First-principles data

## CaCuNiF6 [P4_2nm]
r2SCAN+U results
energy of formation: -2.74 eV per atom

## LaEuPd2As2 [P-3m1]
DFT (r2SCAN) results
energy of formation: -1.29 eV per atom

## NaLi3BaB6O12 [R-3]
DFT (r2SCAN) results
energy of formation: -2.66 eV per atom

## W2RhPt [Cmmm]
DFT (r2SCAN) results
energy of formation: -0.17 eV per atom

## C14H24Ag2F4O4S4 [P-1]
r2SCAN+rVV10 results
energy of formation: -0.43 eV per atom

## TlInAl2Br8 [R-3]
r2SCAN+rVV10 results
energy of formation: -1.15 eV per atom

## Mg3Ni4In2 [P-3m1]
DFT (r2SCAN) results
energy of formation: -0.15 eV per atom

## TiIrGa2 [Cmcm]
DFT (r2SCAN) results
energy of formation: -0.57 eV per atom

## Mg3Ag4Ga [Immm]
DFT (r2SCAN) results
energy of formation: -0.14 eV per atom

## Cr2SnTe4 [Fd-3m]
r2SCAN+rVV10 results
energy of formation: -0.31 eV per atom

## Pd4AuBi2 [C2/m]
DFT (r2SCAN) results
energy of formation: -0.21 eV per atom

## Ag2HgIBr3 [Cm]
r2SCAN+rVV10 results
energy of formation: -0.42 eV per atom

## TiWZn [P4/nmm]
DFT (r2SCAN) results
energy of formation: -0.06 eV per atom

## NiFeGaO4 [P4_122]
r2SCAN+U results
energy of formation: -1.76 eV per atom

## Ta3VRu2 [Cmmm]
DFT (r2SCAN) results
energy of formation: -0.39 eV per atom

## CaIrAl4Si2 [P4/mmm]
DFT (r2SCAN) results
energy of formation: -0.60 eV per atom

## NaOs2Br8 [P-1]
r2SCAN+rVV10 results
energy of formation: -0.48 eV per atom

## ErVB4 [Pbam]
DFT (r2SCAN) results
energy of formation: -0.81 eV per atom

## PaPdPN [P4/nmm]
DFT (r2SCAN) results
energy of formation: -1.37 eV per atom

## ScAlTeO6 [P-31c]
DFT (r2SCAN) results
energy of formation: -2.51 eV per atom

## LaAmN2 [R-3m]
DFT (r2SCAN) results
energy of formation: -1.37 eV per atom

## V2Ru5AlB2 [P4/mbm]
DFT (r2SCAN) results
energy of formation: -0.48 eV per atom

## Nb3V8Pt [R3m]
DFT (r2SCAN) results
energy of formation: -0.13 eV per atom

## BaAlSn [P-6m2]
DFT (r2SCAN) results
energy of formation: -0.56 eV per atom